* Sr7ClF13 (P-6): DFT-r2SCAN (remark: without LO-TO splitting) highest zone-center phonon frequency 384 cm⁻¹
* rhombohedral HfNbH₃ (R3m): DFT-r2SCAN density 9.46 g/cm³, cohesive energy 4.33 eV/atom, states at Fermi level 0.21 per eV per atom
* hexagonal LaNiZn (P-62m): DFT-r2SCAN density 7.38 g/cm³, energy above competing phases 7 meV/atom, cohesive energy 3.70 eV/atom, states at Fermi level 0.70 per eV per atom
* cubic LaH (lanthanum monohydride) (Fm-3m): DFT-PBEsol volume 17 Å³ per atom